Calculated properties

HSE06 predicts that intermetallic Ba$_{3}$Mg$_{2}$In$_{7}$ (space group R$\bar{3}$m) (remark: doubtful: it includes the strain energy of another functional's geometry) has a heat of formation of -0.4 eV/atom.
PET-OMat-S (machine-learned potential) gives intermetallic AgCu$_{7}$ (space group P4/mmm) a heat of formation of 0.0 eV/atom.